ilmenite iron(II) titanate [R-3]
functional: r2SCAN+rVV10
maximum local moment m_max: 3.50 Bohr magnetons
magnetisation μ0M: 0.92 T
energetic preference for ferromagnetism over the lowest-lying alternative ordering: 25 meV per magnetic atom
experiment: ordered moment = 4 μB (for Fe, approximate, neutron diffraction)